DFT results

Compound, Space group, System, Method, Result
Al2Ga2Te2SeS, -, two-dimensional (2D) nanosheet, PBEsol, average distance from each atom to its closest neighbor 2.479 Å; vertical distance between the top and bottom atoms 4.972 Å; lattice parameter along the a axis 3.853 Å; b lattice parameter 6.685 Å; average distance d_avg from Al to the 4 nearest atoms 2.498 Å; average distance d_avg from Ga to the 4 nearest atoms 2.549 Å
B2NP, R3m, "(11-20) facet, 5.8 Å thick film", PBEsol, average distance from each atom to its closest neighbor 1.573 Å; film thickness (nucleus to nucleus) 5.457 Å; shortest interatomic distance 1.433 Å